Formula, Symmetry, System, Method, Magnetic moment per atom [μB per atom]
VMoSe3Te, P3m1, at the lattice parameters of WMoSe3Te, rev-vdW-DF2, 0.14
hübnerite (MnWO4), -, +1.5% isotropic strain within the (100) plane, PBE, 0.83